Computed values

decomposition of surface-bound CH<sub>2</sub>CC to surface-bound CHCC and hydrogen adatom on Ir(211) / rev-vdW-DF2 (remark: not checked against measurements) / reaction energy (each species adsorbed separately) 0.33 eV
CCC* → C2* + C* on Ru(10-11) / r²SCAN+rVV10//rev-vdW-DF2 (remark: not checked against measurements) / reaction energy (each species adsorbed separately) -0.84 eV